Simulation summary

a shorted capacitor of wurtzite Al0.67Sc0.33N (0001) between Ti-ended TiN(111) electrodes, 8 cation planes thick, ordered alloy with zigzag chains of the rarer cation, rock-salt TiN strained to fit the film, abrupt single-domain model, with 1/3 N removed and 1/3 O added for each outermost cation at its top interface, polarized away from the top interface
functional: LDA on r2SCAN+rVV10 geometries
remark: not checked against measurements; the electrode is strained by up to 5.6%; includes any change in the interface's reconstruction
energy change from the stoichiometric interface (relative to N2 and O2 at 0 K, uncorrected): -2.00 eV per N replaced